Q: What does DFT-PBEsol give for magnesium incorporated on the thallium sublattice in TlGeI3 (Pnma) (substitution level 1/8)?
A: The substitution energy is 0.46 eV.

Q: What does EAM (force field) give for TiCoAl (Cmcm) (remark: doubtful: it relaxed to a cell whose proportions differ from the given one's by over 8%)?
A: The volume is 15.1 Å³ per atom.

Task: estimate the DFT-PBEsol result for TiWNb2C4 (R3m).
Answer: density of states within about 0.4 eV of the Fermi level 0.352 states/eV per atom

Task: estimate the DFT (LDA) result for silicon incorporated on the bismuth sublattice (next to 8 Bi and 4 Ca) in Bi6LaCa (P4/mmm) (substitution level 1/24) (remark: doubtful: it includes the strain energy of another functional's geometry).
Answer: substitution energy 1.03 eV